At the optB88-vdW level, Zr_La in Al₆IrLa [P4/mmm] (1 of 4 replaced) shows a D(E) averaged from about 0.4 eV below to about 0.4 eV above EF of 0.338 states/eV per atom.

According to WC, TaSi2 [P3212] has a D(E) averaged from about 0.4 eV below to about 0.4 eV above EF of 0.300 states/eV per atom.

According to r2SCAN+SOC, neutral V_Pd in Pd₄SrSi₂ [P4₂/mnm] (28 atoms per supercell) has a D(E) averaged from about 0.4 eV below to about 0.4 eV above EF of 0.437 states/eV per atom.

According to r²SCAN, neutral V_Si in CoRuSr₂Si₂ [P-4m2] (24 atoms per supercell) has a D(E) averaged from about 0.4 eV below to about 0.4 eV above EF of 0.648 states/eV per atom.

At the r2SCAN+rVV10 level, Sc_La in Fe₂LaCaO₆ [Pmn2₁] (1 of 4 replaced) shows a D(E) averaged from about 0.4 eV below to about 0.4 eV above EF of 0.221 states/eV per atom, an electron spin polarization in an energy window around EF of 6.73 %, a total magnetization of the cell of 35.45 μ_B and a largest local magnetic moment (spin contribution) of 3.703 μ_B.

According to HSE03, Pt substituting for Au in Sr4AuZn3 [Pmm2] (1 in 4) has a D(E) averaged from about 0.4 eV below to about 0.4 eV above EF of 0.680 states/eV per atom.

According to HSE03, Co_Ni in ZnNiIrNb [I-4m2] (1 of 8 replaced) (remark: doubtful: the average over energy may be far from the value at the Fermi level itself, and can even change the other way) has a D(E) averaged from about 0.4 eV below to about 0.4 eV above EF of 0.263 states/eV per atom.

According to HISS, neutral V_Se in Bi₂Sc₃Se [C2/m] (36 atoms per supercell) has a D(E) averaged from about 0.4 eV below to about 0.4 eV above EF of 0.342 states/eV per atom.

At the GGA-PBEsol level, neutral V_Au (12-fold site) in AlAg₃Au₄ [P4/mmm] (32 atoms per supercell) shows a D(E) averaged from about 0.4 eV below to about 0.4 eV above EF of 0.282 states/eV per atom.

According to HSEsol, Sb_P in IrBaP [P2₁3] (1 of 16 replaced) has a D(E) averaged from about 0.4 eV below to about 0.4 eV above EF of 0.242 states/eV per atom.

At the optPBE-vdW level, In_Fe (next to 4 Fe and 4 Ga) in D03 GaFe₃ (1 of 24 replaced) shows a D(E) averaged from about 0.4 eV below to about 0.4 eV above EF of 0.918 states/eV per atom, an electron spin polarization in an energy window around EF of -36.45 %, a total magnetization of the cell of 48.73 μ_B and a largest local magnetic moment (spin contribution) of 2.409 μ_B.

At the PBEsol+SOC level, Mn_Ti (12-fold site) in Ti₅Te₄ [I4/m] (Mn doping level: 10%) shows a D(E) averaged from about 0.4 eV below to about 0.4 eV above EF of 0.811 states/eV per atom, a largest local magnetic moment (spin contribution) of 2.547 μ_B and a max. abs. orbital moment on a single atom of 0.020 μ_B.

According to r²SCAN, neutral V_Se (next to 3 Cr and 1 Ni) in NiCr₄InSe₈ [F-43m] (28 atoms per supercell) (remark: doubtful) has a D(E) averaged from about 0.4 eV below to about 0.4 eV above EF of 0.262 states/eV per atom, an electron spin polarization in an energy window around EF of 54.22 %, a total magnetization of the cell of 25.95 μ_B and a largest local magnetic moment (spin contribution) of 3.410 μ_B.

At the MS-PBEl level, neutral V_S (next to 2 Mo and 1 Ta) in a sheet of Mo₂TaS₆ (27 atoms per supercell) shows a D(E) averaged from about 0.4 eV below to about 0.4 eV above EF of 0.254 states/eV per atom.

At the GGA-PBEsol level, Ge_In in rock-salt indium(III) arsenide (1 of 16 replaced) shows a D(E) averaged from about 0.4 eV below to about 0.4 eV above EF of 0.533 states/eV per atom.

According to LDA, La_Ba in Nb₅Ba₂O₉ [P4/mmm] (1 of 4 replaced) has a D(E) averaged from about 0.4 eV below to about 0.4 eV above EF of 0.273 states/eV per atom.